Simulation summary

IrMn$_{3}$Ag$_{2}$ [No. 6], -3% biaxial strain in the (001) plane, other dimensions held by HSE (remark: doubtful) -> total energy per atom referenced to zero strain 22.95 meV per atom, average in-plane normal stress (+ tensile, − compressive) -8.103 GPa
W2Mo2CrC5 [Amm2], -3% biaxial strain in the (001) plane by r2SCAN-L -> computed band gap 0.00 eV